Computed values

hydroxylated (101) face of α-cristobalite SiO2 with 4.9 OH nm⁻² present as single silanols, band of the bend of OH bonded to Hf and Zr (the lower in wavenumber of 2 such; one mode per cell) at the reacting site after the step Hf-O-H* + Zr(NMe2)4 → Hf-O-Zr(NMe2)3* + HNMe2 (earlier: HfCl4 binds at O-H and loses Cl as HCl, then H2O replaces the grafted group's Cl with OH, releasing HCl (three times)), in-plane cell area of 1.6 nm² | r2SCAN+rVV10 (remark: the product may have lower forms) | contrib. of named motion to band: 79 %